Calculated properties

compound & space group & case & theory & remark & result \\
\hline
rhombohedral CdZrO3 (cadmium zirconium oxide) & R3c & +1% biaxial strain in the (10-10) plane, other dimensions held & PBEsol & doubtful & total energy per atom referenced to zero strain 2.744 meV atom⁻¹ \\
monoclinic LiPS3 & C2/m & +2% uniaxial strain along [010], other dimensions held & PBE & - & total energy per atom referenced to zero strain 0.219 meV atom⁻¹; uniaxial stress (tension positive) 0.438 GPa \\
cubic ordered CuZnAs0.25P0.75 & P-43m & -3% biaxial strain in the (001) plane & PBE & doubtful & total energy per atom referenced to zero strain 8.536 meV atom⁻¹ \\
tetragonal ordered W0.5Mo0.5O3 & P4mm & +2% biaxial strain in the (001) plane & PBE & - & total energy per atom referenced to zero strain 13.72 meV atom⁻¹; direction-averaged in-plane stress σ_ip (positive for tension) 7.819 GPa \\
alpha-quartz SiO2 & - & -2% uniaxial strain along [0001] & BKS (force field) & - & total energy per atom referenced to zero strain 1.700 meV atom⁻¹; uniaxial stress (tension positive) -2.157 GPa \\
tetragonal WIrO6 (tungsten iridium oxide) & P4/mmm & +1.2% uniaxial strain along [001] & PET-OMat-S (machine-learned potential) & - & total energy per atom referenced to zero strain 3.125 meV atom⁻¹; uniaxial stress (tension positive) 5.878 GPa \\
monoclinic Re2N3F3 & C2 & -0.75% uniaxial strain along [001] & PET-MAD-S 1.6 (machine-learned potential) & - & total energy per atom referenced to zero strain 0.260 meV atom⁻¹; uniaxial stress (tension positive) -0.888 GPa \\
monoclinic V2CrTa3C6 (vanadium chromium tantalum carbide) & C2/m & +2.4% biaxial strain in the (100) plane, other dimensions held & PET-OMat-S (machine-learned potential) & - & total energy per atom referenced to zero strain 21.82 meV atom⁻¹; direction-averaged in-plane stress σ_ip (positive for tension) 13.92 GPa \\
monoclinic ordered W0.5Mo0.5Se0.25S1.75 & Cm & +1% biaxial strain in the (100) plane & PET-OMat-S+D3(BJ) (machine-learned potential) & - & total energy per atom referenced to zero strain 2.796 meV atom⁻¹; direction-averaged in-plane stress σ_ip (positive for tension) 2.502 GPa \\
tetragonal ordered Ta0.5Nb0.5VO5 & P4 & +1.12% shear strain between [100] and [001] & PET-OMAD-S (machine-learned potential) & - & total energy per atom referenced to zero strain 0.173 meV atom⁻¹; shear stress 0.387 GPa \\
trigonal GaAl2PAs2 & P3m1 & +1.5% biaxial strain in the (0001) plane & rSCAN & - & total energy per atom referenced to zero strain 5.400 meV atom⁻¹; direction-averaged in-plane stress σ_ip (positive for tension) 2.591 GPa \\
tetragonal Sr2SnTiO6 (strontium tin titanium oxide) & I4/m & -1.5% biaxial strain in the (100) plane, other dimensions held & LDA & - & total energy per atom referenced to zero strain 7.984 meV atom⁻¹; direction-averaged in-plane stress σ_ip (positive for tension) -7.232 GPa \\